tetragonal rutile tin dioxide, (100) surface, 12.0-Å-thick slab
functional: HSE06@PBE
ionization potential: 9.37 eV
measured: SnO2 (P42/mnm): ionisation energy 8.6 eV

LaNO4 (I41/amd), (110) surface, 10.0 Å film
functional: PBE0@PBE
ionization potential: 7.86 eV

GST124 (GeSb<sub>2</sub>Te<sub>4</sub>) (R3m), two-dimensional crystal, number of layers: 1
functional: optB88-vdW
remark: doubtful
ionization potential: 4.78 eV

Ge4TeSe3, sheet
functional: DFT-PBE
ionization potential: 4.43 eV

Hf2Zr2S5Se3, sheet
functional: DFT (r2SCAN)
ionization potential: 6.16 eV

lithium tetraselenophosphate (Li<sub>3</sub>PSe<sub>4</sub>) (I-42m), (100) surface, 6.0-Å-thick slab
functional: RPBE+D3
ionization potential: 5.14 eV

tetragonal scheelite bismuth vanadate, (001) surface, 11.6-Å-thick slab
functional: DFT (LDA)
ionization potential: 7.51 eV

TiCrBr<sub>3</sub>Cl<sub>3</sub>, two-dimensional crystal
functional: DFT-PBE
remark: doubtful
ionization potential: 5.04 eV